| formula | space group | system | method | longest distance from Li to its first shell of neighbours [Å] | change in volume [%] |
|---|---|---|---|---|---|
| Li4SnSiP4 | Amm2, orthorhombic | at p = 3 GPa | GGA-PBEsol | 2.548 | -6.450 |